Task: estimate the HSE06 ΔSCF on r2SCAN geometries result for W_In–Mg_Zn in indium gallium zinc oxide (InGaZnO4) in P2/m, monoclinic (Ga and Zn ordered in rows, charge +3, on the In site with 6 O at 2.15 to 2.21 Å, atom: O with 1 W at 1.88 Å, 1 Mg at 2.09 Å and 1 In at 2.32 Å, 1.9 Å from the defect) (remark: such values missed their lab check).
Answer: O 1s XPS chemical shift vs. the equivalent site in the defect-free crystal 1.67 eV and O 1s binding energy minus its site-averaged value in the defect-free lattice 1.43 eV

Q: What does B3LYP-D4/C-PCM give for the first transition state in the aqueous cleavage of the Si-O bond of Si(OSiH3)2(CH3)-OSiH3 (a cluster model of a low-k organosilicate) by NH3 (3 further explicit waters, etchant at 1 mol/L, associative path; at this point: Si-N forms)?
A: The length of the Si–O bond to the leaving group is 1.708 Å, the magnitude of the imaginary wavenumber is 105 cm⁻¹, the d(Si–N) of the forming bond is 2.507 Å and the angle between the incoming and leaving groups at the reaction center is 176 °.

Task: estimate the binary-encounter-Bethe (BEB) theory on Hartree-Fock orbitals with an ωB97M-V threshold result for gaseous IrCp(PMe3) (name: (cyclopentadienyl)(trimethylphosphine)iridium) (remark: not checked against measurements; Hartree-Fock's electronic state may differ from DFT's).
Answer: peak total electron-impact ionisation cross-section 30.2 Å² and electron energy at the ionization cross section maximum 71 eV

Task: estimate the HSE06//r2SCAN+rVV10 result for initially bare anatase TiO2(101), after replacing 3.4 O per nm² by S (1.16 nm² cell).
Answer: valence band maximum of the slab's upper half relative to vacuum -7.35 eV and LUMO level of the upper half of the slab relative to vacuum -5.18 eV

Q: What does transition-state theory on r2SCAN+rVV10 give for one Ar atom in carbon-bridged OSG (SiCOH) with bridging CH2:O = 1:3 (model Si32C16O48H32) (remark: not checked against measurements; the glass is a bond-switching model; uncertain by an order of magnitude or more; a real film may be far more permeable)?
A: The log10 of the permeability coefficient in mol/(m·s·Pa) at infinite dilution and 200 °C, median over 5 simulation cells is -20.5 and the log10 of the permeability coefficient in mol/(m·s·Pa) at infinite dilution and 400 °C, median over 5 simulation cells is -18.4.

Task: estimate the scalar-relativistic CCSD(T) result for the Ti + Tl system (two neutral atoms in free space) (lowest electronic state found, relative to the separated-atom limit) (remark: not checked against measurements; lacks spin-orbit coupling, which matters here).
Answer: interatomic potential at 1.8 Å 8.393 eV, interatomic potential at 2 Å 3.546 eV, interatomic potential at 2.2 Å 1.203 eV and interatomic potential at 2.4 Å -0.073 eV

Task: estimate the RPBE//rev-vdW-DF2 result for the reaction CH2CH* → C2H2* + H* on Si-terminated IrSi(011) (axes b < a < c).
Answer: reaction barrier measured from the adsorbed reactant 1.17 eV

Q: What does PBE0-D3(BJ) on r2SCAN+rVV10 geometries give for the reaction Al-N + HF → Al-F + H-N of one molecule with one Al-N bond in vitreous AlN (at one 1.86 Å bond picked for a low product, with the attacked Al bonded to 4 N, and the leaving N to 4 Al at angles of 94°, 101° and 139° to the bond) (remark: a learned potential made the glass; the molecule falls apart with no barrier; the attacked bond doesn't fully break)?
A: The calculated Γ–Γ gap of the periodic cell in the product configuration is 4.63 eV.

Q: What does DFT (r2SCAN) give for wurtzite-type AlN with dysprosium substituted on 4.17% of the cation sites (zero pressure, single Al46Dy2N48 SQS realization, uniform (no nucleation or domain walls) switching through the layered hexagonal structure) (remark: the same calculation in r2SCAN+rVV10 missed its lab check; real films switch at far lower fields)?
A: The intrinsic coercive field from the maximum slope of the switching path, forward is 31.5 MV/cm and the theoretical intrinsic coercivity from the steepest slope of the polarization-reversal path, backward is 31.4 MV/cm.

Q: What does DFT (r2SCAN) give for an O atom (bonded to 2 Ga and 1 Zn; 3.59 Å from the defect) at interstitial H (charge -1; as a hydroxyl; nearest metals Zn at 2.5 Å, Ga at 2.5 Å, In at 2.6 Å, Zn at 2.6 Å and Zn at 2.9 Å) in amorphous In-Ga-Zn-O (In:Ga:Zn = 1:3:6) (remark: such values missed their lab check; a learned potential made the glass; metals trap two of the electrons, and in HSE06 such forms are almost never as stable as charge +1; includes a lasting rearrangement of the glass)?
A: The nuclear quadrupole coupling constant C_Q of ¹⁷O is 5.25 MHz and the electric-field-gradient (EFG) asymmetry η is 0.79.

Task: estimate the optB88-vdW//r2SCAN+rVV10 result for the reaction O-H* + Ru(EtCp)(dmpd) → O-Ru(dmpd)* + EtCpH (Ru(EtCp)(dmpd) = (2,4-dimethylpentadienyl)(ethylcyclopentadienyl)ruthenium) on OH/NH-covered β-Si3N4(0001), with 6.0 OH nm⁻² and 6.0 NH nm⁻² (in-plane cell area 1.50 nm²) (remark: r2SCAN+rVV10 missed its lab check on barriers; the slab has a lower form).
Answer: surface reaction barrier starting from the adsorbed state 1.52 eV and ETS − E(separated reactants) 0.38 eV

Q: What does optB88-vdW//rev-vdW-DF2 give for the reaction Ti(C6H6)2* → Ti(cyclo[CCHCHCHCHCH])(C6H6)* + H* on Si-terminated C54-TiSi2(111) precovered with 15.4 Si per nm² (slab cell with a surface area of 1.82 nm²) (remark: the same calculation in rev-vdW-DF2 missed its lab check on clean surfaces' barriers; the barrier may be too high, as the path starts above the reactants' lowest state; the layer is metastable; the barrier may be too low, as DFT didn't follow the whole path; it binds differently on the clean surface; the clean surface's cell may differ in width)?
A: The transition-state energy relative to that on the clean surface, both referenced to the gas phase is -0.26 eV.

Q: What does HSE06-D3(BJ)//r2SCAN+rVV10 with a ωB97M-V cluster correction give for the etch step (*O)2SiF2 + CH2F2(g) → (*O)SiF3 + *OCH2F (CH2F2 breaking the Si-O back bond; once the site has reacted with 1 HF) on amorphous SiO2 with 4.1 OH per nm² (at the Si that starts bonded to F at 1.57, F at 1.58, O at 1.60 and O at 1.61 Å, whose 1.61 Å bond breaks, 1.45 nm² cell) (remark: not checked against measurements; one patch of a glass that a learned potential made; one site of one small amorphous model; the surface is metastable, as it has a lower form)?
A: The adsorption energy E_ads before reaction (negative = exothermic) is -0.45 eV and the E(product) − E(separated reactants) is -0.40 eV.

Q: What does PBEsol ΔSCF on r2SCAN+rVV10 geometries give for a surface Ru atom (bonded to O and 9 Ru, and to Ga of the adsorbate; 1.1 Å below the adsorbate-free surface's top heavy atom; one of 2 alike) beside reacted GaCl3 (split into ClGa (on Ru) and 2 × Cl (on Ru)) on O-precovered Ru(0001) (0.25 ML, hcp sites, 2×2) (at a coverage of 0.99/nm²) (remark: its lab check passed, but had no case like this; other products may be lower)?
A: The Ru 3d5/2 BE (vs. EF, one-point calibration to experiment) is 280.02 eV and the Ru 3d5/2 BE shift from the substrate signal is 0.03 eV.

Q: What does DFT (PBEsol) give for wurtzite-type AlN with scandium substituted on 41.7% of the cation sites (unstressed, one Al28Sc20N48 SQS, +P to −P along the lowest unconstrained path located, 48 f.u. switched) (remark: not checked against measurements; its saddle is one of uniform reversal)?
A: The barrier height for polarization switching is 14.6 meV per formula unit.

Q: What does a collision-limit estimate on ωB97M-V//PBE0-D3(BJ) give for the gas-phase reaction TaCl3 → TaCl2 + Cl (remark: not checked against measurements; spin-contaminated; a ground state's spin is unsure)?
A: The log10 of an upper bound on the high-pressure rate constant in s⁻¹ at 200 °C is -35.6, the log10 of an upper bound on the high-pressure rate constant in s⁻¹ at 300 °C is -26.5 and the log10 of an upper bound on the high-pressure rate constant in s⁻¹ at 400 °C is -20.2.

Q: What does PBEsol + Boltzmann transport with a constant mean free path give for BaAl2Ge2 in I4/mmm (r2SCAN structure) (remark: the same calculation in r2SCAN missed its lab check)?
A: The ordinary low-field Hall coefficient RH for B ∥ a at 295 K (negative for electrons) is 8.05 ×10⁻¹⁰ m³/C, the ordinary weak-field Hall coefficient at 295 K with the field along the c axis (negative for electron-like carriers) is 5.51 ×10⁻¹⁰ m³/C and the orientation-averaged normal Hall coefficient at 295 K (low field, negative for n-type conduction) is 7.21 ×10⁻¹⁰ m³/C.

Task: estimate the r2SCAN+rVV10 result for a Si atom (bonded to 3 C and N) of intact adsorbed SiMe3(NMe2) on adsorbate-free CoSi2(111) cut to expose an intact Si-Co-Si sandwich layer (at a coverage of 0.91/nm²).
Answer: d_min(Si–C) 1.85 Å, longest Si–C bond length 1.88 Å, length of the Si–N bond 1.86 Å and Δz above the uppermost heavy atom of the adsorbate-free surface 3.4 Å

Q: What does transition-state theory on HSE06-D3(BJ)//r2SCAN+rVV10 give for the etch step (*Si)3SiF + HF(g) + H2O(g) → (*Si)2SiF2 + *SiH + H2O(g) (HF breaking the Si-Si back bond, with H2O as the proton's relay) on Si(111) with one H bonded to every outermost Si atom (1.15 nm² slab cell) (remark: r2SCAN+rVV10 missed its lab check on barriers; a lower path may exist; other bonds change too)?
A: The log10 k (k in s⁻¹) at 25 °C, starting from the adsorbed state is -23.0, the log10 k (k in s⁻¹) at 250 °C, starting from the adsorbed state is -8.4 and the log10 k (k in s⁻¹) at 600 °C, starting from the adsorbed state is -0.6.

Q: What does DFT (r2SCAN) give for O on N's site next to a vacancy of Si in Si2N2O in Cmc21 (charge +1)?
A: The Bader effective charge of an individual N atom at a distance of 1.2 Å from the defect center is 0.23 e, the Bader charge on a single O atom at 1.8 Å from the defect centre, the lower of 2 distinct values there is -1.62 e, the net Bader charge of one oxygen atom located 1.8 Å from the center of the defect, for the higher-valued of 2 kinds of site there is -0.86 e, the Bader effective charge of an individual N atom at a distance of 1.9 Å from the defect center is -1.06 e, the Bader effective charge of an individual Si atom at a distance of 2.6 Å from the defect center is 2.35 e and the Bader effective charge of an individual Si atom at a distance of 2.7 Å from the defect center is 2.38 e.

Task: estimate the HSE06+rVV10 on r2SCAN+rVV10 geometries result for one Al atom on a free-standing trigonal-prismatic (1H) WS2 monolayer missing one S atom from its upper face (remark: the same calculation in r2SCAN+rVV10 missed its lab check).
Answer: binding energy at the most stable site, relative to the free atom (positive = bound) 2.80 eV, ETS (through-sheet penetration, free atom = 0) 2.12 eV, relative energy of the deepest site (zero: adatom on pristine sheet) -1.64 eV and relative energy of the pass-through transition state (zero: adatom on pristine sheet) 3.28 eV

Task: estimate the r2SCAN-D4//ωB97X-D3(BJ) result for the gas-phase ion-pair formation e⁻ + BH(OtBu) → BH⁻ + OtBu⁺ (rearranged) + e⁻ (remark: not checked against measurements).
Answer: 0 K thermochemical threshold energy 10.88 eV

Q: What does hybrid DFT (HSE06) give for an O vacancy with Mg in place of Hf beside it near the interface of amorphous HfO2 on amorphous In2O3 (0.0 Å deep in a-HfO2, measured from interface 1) (remark: one site in one model; a lower structure may be missing; a hybrid's energy for a metal is a doubtful reference; not checked against measurements)?
A: The passivation reaction energy (negative if exothermic) exchanging atoms with hcp Mg and hcp Hf (Fermi level at mid-gap of amorphous In2O3) is 5.63 eV.

Task: estimate the PBEsol ΔSCF on r2SCAN+rVV10 geometries result for a surface W atom (bonded to 10 W, and to 2 O and Mo of the adsorbate; 0.1 Å above the adsorbate-free surface's top heavy atom) beside intact adsorbed MoO2Cl2 on uncovered (110) face of tungsten (at a coverage of 0.88/nm²) (remark: its lab check passed, but had no case like this; partly dissociated, with a bond stretched by over 18%; at best metastable, as a reacted form is lower).
Answer: W 4f7/2 BE (vs. EF, one-point calibration to experiment) 31.62 eV and W 4f7/2 BE shift from the substrate signal 0.22 eV

Task: estimate the ωB97M-V/SMD//B3LYP-D4 result for the aqueous cleavage of the Si-O bond of Si(OH)3-OGa(OH)2(H2O) (a cluster model of a silicate of Ga) by HF2⁻ (3 further explicit waters, etchant at 1 mol/L, associative path) (remark: this method missed its lab check; the metal has fewer neighbors than in many solids, so may react far more easily than its film; the metal may hold too few waters; forms with a further bridge, which can be much lower, were left out).
Answer: ΔE‡_elec(gas) contribution to ΔG‡ (25 °C) 61.8 kJ mol⁻¹, continuum solvation component of the Gibbs free energy barrier at 25 °C -13.9 kJ mol⁻¹, ZPE correction to the activation free energy at 25 °C -11.4 kJ mol⁻¹, thermal contribution to the activation enthalpy (excluding zero-point energy) at 25 °C -0.3 kJ mol⁻¹ and entropic contribution (−TΔS‡) to the Gibbs free energy of activation at 25 °C 1.2 kJ mol⁻¹

Q: What does r2SCAN-D4//ωB97X-D3(BJ) give for the gas-phase reaction Ru(tmm)(CO)2 + SiH(OSiH3)3 → RuH(Si(OSiH3)3)(tmm)(CO)2 (second reactant: a molecular model of a hydride; surface modeled: silica; tmm: trimethylenemethane) (remark: not checked against measurements; a species has a lower, rearranged form; the bond is only partly broken in the product)?
A: The ΔH of reaction at 298 K is -123.5 kJ mol⁻¹.

Task: estimate the harmonic transition-state theory on r2SCAN+rVV10//rev-vdW-DF2 result for the elementary step HF(ads) + O(ads) → OH(ads) + F(ads) on Mo(321) (remark: the same calculation in rev-vdW-DF2 missed its lab check on barriers).
Answer: log10 of the forward rate constant in s⁻¹ at 200 °C, per site at unit coverages 12.2, log10 of the forward rate constant in s⁻¹ at 300 °C, per site at unit coverages 12.1, log10 of the forward rate constant in s⁻¹ at 400 °C, per site at unit coverages 12.1 and log10 of the backward rate constant in site⁻¹ s⁻¹ at 300 °C and unit coverages -0.1

Task: estimate the DFT (r2SCAN) result for Sc-substituted Pbca Hf0.5Zr0.5O2 (antipolar orthorhombic), Sc/(all cations) = 6.25%, compensating O vacancy site fraction = 1.56% (lattice-matched to the polar phase's (001) plane under 0% biaxial strain, own minimum-energy orientation, cation disorder from a single Hf15Zr15Sc2O63 SQS) (remark: not checked against measurements).
Answer: smallest pseudocubic lattice constant 5.035 Å, intermediate-length cell edge in the pseudocubic setting 5.051 Å and long-axis lattice parameter of the pseudocubic cell 5.257 Å

Q: What does DFT (r2SCAN) give for an O vacancy with 2 neighboring O replaced by 2 N, near the a-Al2O3/a-InGaZnO4 interface (0.4 Å deep in a-Al2O3, measured from interface 2) (remark: one site in one model; a nearby site is lower; a lower state of another sort isn't counted; includes a wider rearrangement of the stack; an unsure charge correction; the same calculation in HSE06 missed its lab check)?
A: The thermodynamic charge-state transition energy (+4/+3) measured from the valence band top of amorphous InGaZnO4 is 1.13 eV.

Q: What does r2SCAN+rVV10 give for AlN (wurtzite), Ga content 8.33% and La content 8.33% of cation sites (σ = 0, single SQS configuration, Al40Ga4La4N48)?
A: The Bader charge of Al (average) is 2.49 e, the Bader charge of Ga (average) is 1.63 e, the Bader charge of La (average) is 1.78 e and the Bader charge of N (average) is -2.36 e.

Q: What does hybrid DFT (HSE06) give for YCo2Si2 in I4/mmm, tetragonal (r2SCAN-relaxed structure)?
A: The specific Sharvin conductance, (001) plane is 0.619 ×10¹⁵ S/m², the specific Sharvin conductance, (100) plane is 0.381 ×10¹⁵ S/m², the specific Sharvin conductance, (110) plane is 0.365 ×10¹⁵ S/m², the specific Sharvin conductance, (101) plane is 0.425 ×10¹⁵ S/m² and the specific Sharvin conductance, (111) plane is 0.392 ×10¹⁵ S/m².

Q: What does rev-vdW-DF2 give for the PtSe2(1L)/Ga2Se3(1L) stack (polar Ga2Se3, α-In2Se3 prototype) (commensurate 1×1 on 1×1 cell with the polar layer strained, its dipole moment away from PtSe2, contact on its octahedrally coordinated side) (remark: not checked against measurements)?
A: The E_VBM − E_vac (top side) is -5.716 eV and the conduction-band minimum (CBM) measured from the upper-surface vacuum level is -5.122 eV.